When Be(BF4)2 in I-42d is calculated with G0W0 with the Bethe-Salpeter equation (from r2SCAN), the computed optical gap by G0W0 and the Bethe-Salpeter equation is 11.97 eV, the energy of the lowest direct exciton by G0W0 and the Bethe-Salpeter equation is 12.02 eV and the computed binding energy of the exciton that the optical gap counts is 2.55 eV.